Simulation summary

DFT-r2SCAN run on near-interface Cu_Ga plus H in an a-Al2O3/a-InGaZnO4 stack, 1.9 Å into the amorphous InGaZnO4 from interface 1 (remark: one site in one model; includes a wider rearrangement of the stack; its depth differs with its charge; not checked against measurements) finished: binding energy of H relative to interstitial H at 4.7 Å into the amorphous InGaZnO4, positive for bound, EF at the a-InGaZnO4 VBM = -0.90 eV